A complex of a substitutional aluminum impurity at the zirconium site and a substitutional nitrogen impurity at the oxygen site in monoclinic zirconium oxide (charge +3, spin 1/2, on the O site with 3 Zr at a mean 2.09 Å, about C1 symmetry, nucleus: Zr with 6 O at 2.01 to 2.28 Å and 1 N at 2.86 Å, 2.86 Å from the atom with the most spin) was studied in hybrid DFT (HSE06) (remark: the isotropic part lacks core polarization), where its b(⁹¹Zr) (axial hf coupling, A∥ = a + 2b) equals -1.93 MHz.